Computed values

α-quartz SiO₂ [P3₂21], P dopant on an O site, net spin 2 μB at charge +1 and 1 μB at charge 0 / HISS (remark: the spin is unsure; such barriers missed their lab check, and real ones can be far lower) / classical hole trapping barrier from configuration-coordinate potential energy curves, defect charge 0 before capture: 0.65 eV / ΔEb for h⁺ capture (Marcus), initial charge state 0: 0.51 eV
initially bare a-InGaZnO₄ after replacement of 6.0 O/nm² with F (2 F per O replaced), removal of one surface atom as ZnF2(g), 1.16 nm² cell / r²SCAN+rVV10 (remark: not checked against measurements; an upper bound; one patch of a glass that a learned potential made) / E_rem, lowest value among the sites found, any ligands sourced from the surface: 3.65 eV